DFT results

Formula, Case, Method, Bond order (Wiberg) of the In–As linkage to the departing fragment, net atomic charge of the leaving As from IAO population analysis [e]
the second intermediate in the aqueous cleavage of the In-As bond of In(OH)2(H2O)-AsH2 (a cluster model of InAs) by HBr, "3 further explicit waters, etchant at 1 mol/L, its parts already together, a path on which the metal first binds the new group; at this point: with the bond whole and a new group other than water on the metal", ωB97M-V/SMD//B3LYP-D4, 0.46, 0.28